Relaxed structures from a DFT study of interstitial Ta at the 90° Shockley partial in Si (Fd-3m)

They can include metastable forms and reference structures, such as a clean host or a free molecule. Learned potentials proposed many of the starting structures, and made any amorphous part.

The defect in the dipole's cell (Si576Ta, net moment 1 μB), relaxed in r2SCAN:
577
Lattice="18.8433 -18.9121 -0.0004 21.0148 18.9121 -0.0003 0 0 15.3992" pbc="T T T"
Si 16.464 -12.988 0.039
Si 23.086 -12.996 0.044
Si 18.677 -12.204 0.035
Si 25.258 -12.162 0.039
Si 11.925 -9.868 0.02
Si 7.473 -6.663 0.045
Si 9.702 -5.793 0.041
Si 30.834 3.3 0.047
Si 30.715 5.745 0.006
Si 32.949 6.636 0.032
Si 26.254 9.047 0
Si 28.493 9.849 0.025
Si 15.143 12.214 0.022
Si 21.751 12.21 0.034
Si 17.331 13.01 0.036
Si 23.967 12.993 0.044
Si 21.018 -16.155 0.095
Si 16.579 -15.347 0.081
Si 9.693 -3.376 0.064
Si 5.068 -2.752 0.102
Si 31.704 -2.715 0.12
Si 35.389 2.755 0.108
Si 8.652 2.898 0.127
Si 4.349 3.565 0.098
Si 17.235 15.361 0.089
Si 23.871 15.354 0.085
Si 19.417 16.161 0.089
Si 37.971 -0.392 0.174
Si 2.493 0.4 0.183
Si 35.717 0.405 0.243
Si 4.748 -0.395 0.254
Si 30.992 -0.448 0.494
Si 9.096 0.62 0.529
Si 11.362 0.632 1.424
Si 28.914 -0.693 1.679
Si 15.735 -0.395 1.695
Si 24.626 0.395 1.749
Si 26.361 -3.64 1.844
Si 13.142 -3.476 1.822
Si 19.879 -3.545 1.839
Si 15.44 -2.741 1.822
Si 22.112 -2.743 1.838
Si 22.373 -0.392 1.786
Si 17.994 0.4 1.764
Si 24.983 2.735 1.823
Si 18.279 2.75 1.821
Si 11.779 2.914 1.784
Si 27.304 3.461 1.847
Si 13.992 3.602 1.805
Si 20.516 3.551 1.836
Si 14.053 5.942 1.846
Si 21.935 -9.857 1.921
Si 15.293 -9.839 1.924
Si 28.518 -9.798 1.874
Si 17.523 -9.056 1.916
Si 24.128 -9.058 1.915
Si 10.814 -9.036 1.947
Si 30.73 -6.792 1.882
Si 17.549 -6.694 1.877
Si 24.132 -6.721 1.88
Si 26.331 -5.964 1.865
Si 13.079 -5.858 1.875
Si 19.779 -5.904 1.874
Si 32.888 -5.928 1.949
Si 28.558 -2.971 1.868
Si 27.348 5.846 1.879
Si 20.627 5.911 1.87
Si 29.607 6.602 1.934
Si 16.254 6.722 1.864
Si 22.862 6.697 1.88
Si 9.688 6.799 1.865
Si 29.614 9.015 1.942
Si 16.27 9.07 1.9
Si 22.895 9.06 1.916
Si 11.902 9.807 1.877
Si 25.129 9.84 1.928
Si 18.472 9.861 1.914
Si 17.711 -16.145 2.015
Si 19.905 -15.353 2.012
Si 13.099 -13.015 1.969
Si 19.788 -12.999 1.967
Si 15.324 -12.207 1.958
Si 21.984 -12.207 1.963
Si 10.824 -6.629 1.952
Si 6.317 -5.892 1.974
Si 32.807 -3.583 1.997
Si 6.245 -3.519 2.013
Si 34.962 -2.752 2.014
Si 8.465 -2.652 2.024
Si 32.002 2.666 2.048
Si 5.447 2.766 2.033
Si 34.209 3.533 2.017
Si 7.573 3.66 2.04
Si 7.511 5.991 1.97
Si 18.433 12.215 1.955
Si 25.105 12.211 1.962
Si 20.634 13.002 1.963
Si 20.532 15.358 2.007
Si 22.732 16.147 2.016
Si 1.425 -0.404 2.101
Si 34.562 -0.411 2.141
Si 39.034 0.408 2.093
Si 5.817 0.419 2.201
Si 32.256 0.32 2.297
Si 8.094 -0.313 2.386
Si 12.371 -0.304 3.419
Si 27.951 0.295 3.583
Si 14.662 0.409 3.594
Si 12.02 -2.647 3.738
Si 19.063 -0.396 3.7
Si 25.683 -0.409 3.663
Si 21.315 0.409 3.716
Si 14.996 2.754 3.722
Si 17.216 3.551 3.748
Si 10.778 3.761 3.735
Si 18.635 -9.845 3.846
Si 25.221 -9.83 3.844
Si 20.848 -9.053 3.841
Si 27.417 -9.056 3.803
Si 14.166 -9.05 3.844
Si 14.191 -6.669 3.806
Si 20.87 -6.695 3.805
Si 27.412 -6.738 3.792
Si 29.634 -6.068 3.801
Si 16.444 -5.903 3.797
Si 23.081 -5.896 3.801
Si 29.631 -3.769 3.786
Si 16.539 -3.539 3.755
Si 23.172 -3.54 3.771
Si 25.388 -2.756 3.759
Si 18.798 -2.749 3.759
Si 28.401 2.634 3.775
Si 21.61 2.758 3.754
Si 23.88 3.542 3.757
Si 17.317 5.91 3.786
Si 23.971 5.904 3.798
Si 10.782 6.066 3.777
Si 13 6.744 3.778
Si 19.535 6.704 3.798
Si 26.229 6.662 3.811
Si 26.256 9.045 3.846
Si 13 9.064 3.802
Si 19.565 9.062 3.834
Si 21.783 9.849 3.845
Si 15.188 9.863 3.829
Si 21.021 -16.155 3.944
Si 16.573 -15.35 3.931
Si 16.461 -12.991 3.888
Si 23.087 -12.995 3.893
Si 18.675 -12.204 3.885
Si 25.258 -12.162 3.889
Si 11.928 -9.853 3.874
Si 7.474 -6.665 3.891
Si 9.703 -5.794 3.889
Si 9.694 -3.377 3.912
Si 5.068 -2.752 3.95
Si 35.38 2.756 3.942
Si 30.736 3.379 3.913
Si 4.351 3.565 3.948
Si 30.718 5.791 3.884
Si 32.95 6.661 3.888
Si 28.496 9.846 3.868
Si 15.149 12.202 3.867
Si 21.75 12.209 3.882
Si 17.331 13.011 3.883
Si 23.968 12.992 3.892
Si 17.23 15.362 3.928
Si 23.872 15.352 3.933
Si 19.411 16.162 3.934
Si 31.75 -2.866 3.964
Si 37.934 -0.394 4.004
Si 2.503 0.401 4.026
Si 35.663 0.395 4.042
Si 8.653 2.897 3.976
Si 4.754 -0.395 4.1
Si 31.307 -0.586 4.334
Si 9.096 0.619 4.378
Si 11.361 0.631 5.274
Si 29.068 -0.621 5.371
Si 15.733 -0.392 5.546
Si 22.387 -0.388 5.641
Si 17.991 0.403 5.615
Si 24.643 0.401 5.605
Si 11.778 2.913 5.635
Si 28.519 -9.798 5.725
Si 30.734 -6.789 5.733
Si 17.551 -6.692 5.727
Si 24.156 -6.696 5.729
Si 13.079 -5.854 5.726
Si 19.781 -5.901 5.725
Si 26.361 -5.928 5.712
Si 26.421 -3.59 5.683
Si 13.141 -3.473 5.673
Si 19.882 -3.542 5.69
Si 28.637 -2.905 5.681
Si 15.439 -2.739 5.672
Si 22.114 -2.738 5.69
Si 24.97 2.745 5.686
Si 18.283 2.753 5.669
Si 27.274 3.478 5.697
Si 13.991 3.601 5.655
Si 20.524 3.552 5.683
Si 14.053 5.94 5.698
Si 20.628 5.911 5.719
Si 27.339 5.857 5.738
Si 16.253 6.723 5.715
Si 22.863 6.696 5.728
Si 9.689 6.799 5.715
Si 11.903 9.809 5.729
Si 13.099 -13.015 5.816
Si 19.794 -12.994 5.814
Si 15.324 -12.207 5.807
Si 21.99 -12.199 5.811
Si 15.294 -9.838 5.773
Si 21.946 -9.845 5.77
Si 17.524 -9.054 5.766
Si 10.812 -9.026 5.799
Si 24.141 -9.04 5.764
Si 10.823 -6.622 5.804
Si 32.907 -5.963 5.811
Si 6.316 -5.891 5.82
Si 34.194 3.527 5.848
Si 7.512 5.991 5.82
Si 29.596 6.633 5.794
Si 29.607 9.035 5.798
Si 16.27 9.072 5.754
Si 22.896 9.059 5.765
Si 25.13 9.836 5.777
Si 18.472 9.86 5.763
Si 18.433 12.214 5.801
Si 25.106 12.209 5.811
Si 20.634 13.003 5.811
Si 17.715 -16.142 5.858
Si 19.909 -15.349 5.859
Si 32.843 -3.632 5.873
Si 6.245 -3.519 5.86
Si 34.98 -2.755 5.866
Si 8.465 -2.653 5.873
Si 1.427 -0.403 5.933
Si 39.039 0.41 5.91
Si 31.973 2.661 5.86
Si 5.45 2.765 5.881
Si 7.576 3.66 5.889
Si 20.531 15.358 5.851
Si 22.731 16.147 5.862
Si 34.63 -0.405 6.01
Si 5.819 0.419 6.05
Si 8.095 -0.314 6.236
Si 32.345 0.321 6.182
Si 12.369 -0.303 7.27
Si 28.075 0.298 7.375
Si 14.66 0.41 7.445
Si 19.064 -0.395 7.549
Si 25.762 -0.399 7.488
Si 27.422 -6.726 7.639
Si 29.641 -6.044 7.646
Si 16.445 -5.9 7.646
Si 23.093 -5.886 7.648
Si 29.648 -3.739 7.625
Si 16.539 -3.537 7.604
Si 23.192 -3.53 7.613
Si 18.797 -2.748 7.608
Si 25.414 -2.74 7.597
Si 12.019 -2.645 7.589
Si 21.316 0.41 7.564
Si 28.413 2.649 7.61
Si 14.996 2.754 7.571
Si 21.605 2.76 7.609
Si 23.871 3.545 7.616
Si 17.215 3.552 7.595
Si 10.777 3.76 7.586
Si 17.317 5.912 7.637
Si 10.782 6.065 7.628
Si 13 6.745 7.629
Si 19.535 6.704 7.647
Si 16.47 -12.983 7.734
Si 23.09 -12.992 7.742
Si 18.682 -12.198 7.732
Si 25.261 -12.157 7.738
Si 11.93 -9.846 7.722
Si 18.641 -9.839 7.695
Si 25.227 -9.823 7.693
Si 14.169 -9.046 7.693
Si 20.854 -9.046 7.689
Si 27.422 -9.046 7.651
Si 7.47 -6.653 7.742
Si 14.192 -6.666 7.655
Si 20.879 -6.688 7.653
Si 9.702 -5.789 7.741
Si 30.742 3.396 7.743
Si 30.722 5.806 7.725
Si 23.968 5.907 7.652
Si 26.225 6.665 7.667
Si 32.955 6.669 7.734
Si 26.254 9.049 7.701
Si 13.001 9.065 7.654
Si 19.566 9.062 7.683
Si 21.783 9.85 7.693
Si 15.191 9.858 7.69
Si 28.488 9.864 7.719
Si 15.156 12.196 7.739
Si 21.75 12.21 7.73
Si 17.338 13.005 7.734
Si 23.968 12.992 7.741
Si 21.027 -16.153 7.788
Si 16.577 -15.342 7.772
Si 9.692 -3.374 7.763
Si 31.777 -2.866 7.816
Si 5.069 -2.754 7.799
Si 37.993 -0.389 7.841
Si 35.384 2.767 7.777
Si 8.652 2.896 7.827
Si 4.356 3.568 7.794
Si 17.239 15.355 7.78
Si 23.872 15.352 7.78
Si 19.419 16.16 7.784
Si 4.75 -0.396 7.946
Si 2.498 0.401 7.867
Si 35.757 0.417 7.874
Si 31.37 -0.58 8.186
Si 9.094 0.618 8.23
Si 11.359 0.631 9.126
Si 29.124 -0.609 9.239
Si 15.732 -0.393 9.395
Si 24.675 0.394 9.43
Si 26.428 -3.579 9.527
Si 13.14 -3.473 9.523
Si 19.888 -3.539 9.535
Si 28.644 -2.887 9.527
Si 15.438 -2.739 9.521
Si 22.123 -2.737 9.531
Si 22.406 -0.388 9.475
Si 17.989 0.402 9.462
Si 24.977 2.739 9.535
Si 18.276 2.753 9.518
Si 11.779 2.912 9.486
Si 27.287 3.461 9.546
Si 13.992 3.602 9.506
Si 20.512 3.555 9.532
Si 14.053 5.941 9.549
Si 15.3 -9.83 9.621
Si 21.949 -9.842 9.619
Si 28.521 -9.794 9.573
Si 10.813 -9.025 9.648
Si 17.529 -9.049 9.614
Si 24.144 -9.035 9.613
Si 30.735 -6.777 9.579
Si 17.554 -6.688 9.575
Si 24.161 -6.691 9.577
Si 13.079 -5.853 9.575
Si 19.785 -5.898 9.571
Si 26.366 -5.918 9.559
Si 27.343 5.849 9.589
Si 20.625 5.914 9.569
Si 16.254 6.721 9.569
Si 22.859 6.7 9.578
Si 29.589 6.652 9.628
Si 9.689 6.802 9.564
Si 29.603 9.047 9.641
Si 16.272 9.069 9.611
Si 22.894 9.063 9.616
Si 11.903 9.818 9.576
Si 25.127 9.841 9.629
Si 18.474 9.858 9.615
Si 17.73 -16.139 9.695
Si 19.919 -15.345 9.703
Si 13.113 -12.999 9.66
Si 19.798 -12.99 9.663
Si 15.336 -12.197 9.653
Si 21.993 -12.195 9.66
Si 10.823 -6.621 9.654
Si 6.315 -5.89 9.675
Si 32.904 -5.938 9.673
Si 6.243 -3.517 9.714
Si 34.984 -2.755 9.71
Si 8.464 -2.652 9.725
Si 31.998 2.69 9.677
Si 5.447 2.766 9.732
Si 34.213 3.549 9.688
Si 7.574 3.661 9.739
Si 7.512 5.992 9.669
Si 18.437 12.21 9.653
Si 25.104 12.213 9.663
Si 20.637 13.001 9.662
Si 20.537 15.356 9.701
Si 22.736 16.147 9.713
Si 32.829 -3.599 9.755
Si 1.441 -0.402 9.787
Si 34.72 -0.395 9.807
Si 39.062 0.415 9.763
Si 5.811 0.418 9.9
Si 32.494 0.381 9.945
Si 8.089 -0.314 10.087
Si 12.369 -0.304 11.121
Si 28.066 0.266 11.234
Si 25.74 -0.403 11.342
Si 14.661 0.408 11.295
Si 25.408 -2.747 11.444
Si 12.019 -2.647 11.44
Si 19.066 -0.397 11.39
Si 21.32 0.408 11.397
Si 14.995 2.752 11.423
Si 17.215 3.549 11.448
Si 10.777 3.762 11.436
Si 18.641 -9.838 11.543
Si 25.227 -9.823 11.542
Si 14.17 -9.046 11.542
Si 20.853 -9.048 11.538
Si 27.424 -9.043 11.499
Si 14.193 -6.666 11.504
Si 20.875 -6.69 11.5
Si 27.423 -6.722 11.487
Si 29.643 -6.034 11.493
Si 16.446 -5.901 11.495
Si 23.088 -5.89 11.496
Si 29.654 -3.724 11.468
Si 16.541 -3.538 11.452
Si 23.186 -3.533 11.46
Si 18.799 -2.749 11.454
Si 28.409 2.634 11.486
Si 21.597 2.759 11.452
Si 23.859 3.545 11.453
Si 17.318 5.908 11.488
Si 23.965 5.907 11.498
Si 10.782 6.067 11.477
Si 12.999 6.75 11.478
Si 19.535 6.704 11.499
Si 26.223 6.664 11.513
Si 26.253 9.048 11.549
Si 12.999 9.071 11.502
Si 19.566 9.063 11.537
Si 15.188 9.867 11.542
Si 21.783 9.851 11.546
Si 21.019 -16.153 11.642
Si 16.607 -15.338 11.612
Si 16.474 -12.981 11.582
Si 23.089 -12.992 11.592
Si 18.685 -12.197 11.582
Si 25.261 -12.157 11.587
Si 11.932 -9.848 11.572
Si 7.471 -6.66 11.596
Si 9.701 -5.792 11.592
Si 9.692 -3.375 11.614
Si 35.425 2.764 11.596
Si 30.741 3.435 11.552
Si 4.351 3.567 11.647
Si 30.714 5.834 11.551
Si 32.96 6.667 11.579
Si 28.491 9.852 11.575
Si 15.149 12.209 11.595
Si 21.751 12.211 11.584
Si 17.337 13.004 11.583
Si 23.967 12.994 11.593
Si 17.244 15.353 11.622
Si 23.872 15.354 11.634
Si 19.426 16.158 11.634
Si 5.067 -2.752 11.652
Si 31.734 -2.731 11.662
Si 38.014 -0.391 11.694
Si 2.494 0.402 11.729
Si 35.787 0.417 11.708
Si 8.652 2.898 11.677
Si 4.748 -0.395 11.803
Si 31.346 -0.388 11.826
Si 9.092 0.619 12.079
Si 11.359 0.631 12.975
Si 28.835 -0.808 13.167
Si 15.736 -0.395 13.244
Si 22.379 -0.389 13.323
Si 17.996 0.399 13.31
Si 24.632 0.399 13.265
Si 11.778 2.913 13.335
Si 28.521 -9.789 13.422
Si 30.731 -6.768 13.43
Si 17.551 -6.691 13.425
Si 24.131 -6.722 13.427
Si 26.332 -5.97 13.411
Si 13.079 -5.857 13.425
Si 19.782 -5.901 13.421
Si 26.354 -3.647 13.383
Si 13.141 -3.475 13.372
Si 19.882 -3.542 13.383
Si 28.578 -3.064 13.413
Si 15.44 -2.741 13.371
Si 22.115 -2.74 13.379
Si 18.28 2.75 13.369
Si 24.941 2.739 13.377
Si 32.077 2.823 13.43
Si 27.242 3.462 13.383
Si 13.991 3.602 13.355
Si 20.518 3.551 13.384
Si 27.334 5.848 13.436
Si 14.052 5.941 13.396
Si 20.627 5.911 13.42
Si 16.254 6.72 13.417
Si 22.861 6.697 13.429
Si 9.689 6.805 13.413
Si 11.903 9.825 13.425
Si 13.114 -13.006 13.509
Si 19.79 -12.998 13.515
Si 15.338 -12.202 13.503
Si 21.985 -12.207 13.511
Si 21.937 -9.856 13.469
Si 15.298 -9.834 13.471
Si 17.528 -9.053 13.464
Si 24.13 -9.058 13.463
Si 10.811 -9.034 13.499
Si 10.822 -6.627 13.504
Si 6.316 -5.891 13.526
Si 32.887 -5.895 13.513
Si 34.309 3.538 13.527
Si 7.512 5.994 13.519
Si 29.593 6.615 13.486
Si 29.607 9.023 13.5
Si 16.272 9.067 13.457
Si 22.895 9.061 13.466
Si 25.129 9.84 13.478
Si 18.472 9.861 13.466
Si 18.434 12.216 13.506
Si 25.105 12.212 13.513
Si 20.636 13.003 13.514
Si 17.712 -16.144 13.559
Si 19.906 -15.352 13.561
Si 6.244 -3.518 13.564
Si 32.789 -3.536 13.585
Si 34.982 -2.784 13.558
Si 8.464 -2.652 13.575
Si 1.427 -0.401 13.649
Si 32.631 0.357 13.626
Si 39.038 0.41 13.638
Si 5.447 2.767 13.583
Si 7.574 3.662 13.589
Si 20.535 15.358 13.557
Si 22.733 16.149 13.566
Si 34.809 -0.427 13.672
Si 5.813 0.42 13.753
Si 8.091 -0.313 13.938
Ta 30.303 1.003 13.892
Si 12.372 -0.304 14.969
Si 14.664 0.408 15.144
Si 19.064 -0.399 15.245
Si 25.638 -0.42 15.189
Si 27.908 0.225 15.205
Si 27.412 -6.733 15.343
Si 16.443 -5.906 15.345
Si 23.077 -5.902 15.348
Si 16.539 -3.541 15.302
Si 23.164 -3.546 15.313
Si 18.799 -2.752 15.306
Si 25.382 -2.772 15.304
Si 12.02 -2.647 15.289
Si 21.316 0.407 15.257
Si 28.366 2.587 15.277
Si 14.996 2.753 15.271
Si 21.6 2.757 15.309
Si 17.216 3.548 15.297
Si 23.864 3.542 15.314
Si 10.777 3.762 15.285
Si 17.319 5.907 15.336
Si 10.782 6.068 15.326
Si 12.999 6.748 15.325
Si 19.535 6.703 15.348
Si 12.999 9.069 15.348
Si 18.634 -9.845 15.395
Si 25.222 -9.829 15.393
Si 14.164 -9.058 15.392
Si 20.846 -9.056 15.389
Si 27.419 -9.051 15.352
Si 14.189 -6.674 15.354
Si 20.866 -6.698 15.352
Si 29.635 -6.056 15.356
Si 29.641 -3.752 15.374
Si 23.968 5.905 15.35
Si 26.225 6.664 15.365
Si 19.566 9.062 15.385
Si 21.783 9.85 15.395
Si 15.185 9.871 15.38
